Computed values

CsAcSeTe [R3m] by DFT-PBEsol → hole effective mass m_h* harmonically averaged over directions 0.515 m_e
GaBiSe₃ [R3m, no. 160] by TASK → calculated band-gap energy 0.87 eV
HgBeS₂ [Cm, no. 8] by MACE-MPA-0 (machine-learned potential) → G_VRH 28.59 GPa, Young's modulus E in the Hill approximation 74.47 GPa, ν_H 0.302, longitudinal sound velocity v_l (polycrystalline) 4.172 km/s, shear sound speed (polycrystalline) 2.221 km/s, elastic Debye temperature θ_D 274.0 K
SnPdScMg [F-43m, no. 216] by SOGGA11 → calculated band-gap energy 0.00 eV
ZnHg₂PbTe₂S₂ [Pmm2, no. 25] by DFT-PBEsol → enthalpy of formation -0.20 eV/atom
InAlN2 [P3m1], at 4 GPa by PBEsol+D3 → calculated smallest direct gap 1.017 eV [expt.: Al0.5In0.5N (alloy, wurtzite, P63mc): optical gap 2.56 eV (film, sputtered on sapphire, degenerate n-type 10^20-10^21 cm-3, Burstein-Moss shifted)]
SnNi₂Nb [Fm-3m, no. 225] by RPA@PBEsol (remark: doubtful: it includes the strain energy of another functional's geometry) → enthalpy of formation -0.26 eV/atom
ordered ZrTe₀.₇₅Se₀.₂₅ [C2, no. 5] by DFT-r2SCAN → cell volume per atom 23.3 A^3/atom